Computed values

1. Sc2TiSiC (P4/mmm): GGA-PBEsol bulk modulus 131 GPa
2. Ga2 Ti1 Zr3 (Fmm2, orthorhombic): GGA-PBEsol bulk modulus 117 GPa
3. Ba1 Pt1 Si2 Sn1 (I4mm, tetragonal): GGA-PBEsol bulk modulus 90 GPa
4. C1 In1 Ti2 Y1 (P4/mmm, tetragonal): SOGGA bulk modulus 126 GPa